Within hybrid DFT (HSE06), monoclinic VNaO2F2 (space group #4) is found to have a calculated band gap of 3.86 eV.
monoclinic Ac5SbSe4 (space group #12) was studied in r²SCAN+rVV10, where its density equals 8.01 g/cm³, its energy above competing phases equals 4 meV/atom, its cohesive energy equals 5.31 eV/atom and its states at Fermi level equals 0.51 per eV per atom.
rhombohedral InBi3O6 (space group #146) was studied in r²SCAN+U, where its formation energy equals -1.44 eV/atom.
Within DFT (r2SCAN), monoclinic BaBr6 (space group #15) is found to have a volume of 36.3 Å³/atom.
CsCoBr3 (space group P63/mmc) was studied in r²SCAN+rVV10, where its volume equals 30.1 Å³/atom.
monoclinic NaB3O5 (space group #4) was studied in DFT (r2SCAN), where its shear modulus equals 31 GPa and its Young's modulus equals 75 GPa.
HfNiSi (space group P-62m) was studied in DFT (r2SCAN), where its volume equals 14.5 Å³/atom.
HfPt2 (space group I4/mmm) was studied in DFT (r2SCAN), where its bulk modulus equals 209 GPa.
Within hybrid DFT (HSE06), orthorhombic LuTl2NaF6 (space group #51) is found to have a calculated band gap of 4.34 eV.
Within r²SCAN+rVV10, rhombohedral Au4AgRb3Cs2 (space group #166) is found to have a bulk modulus of 17 GPa.
Within DFT (r2SCAN), Na3B4N5 (space group P-6) is found to have a formation energy of -0.91 eV/atom.
ZnCrF6 (space group R-3) was studied in r²SCAN+U, where its volume equals 11.9 Å³/atom.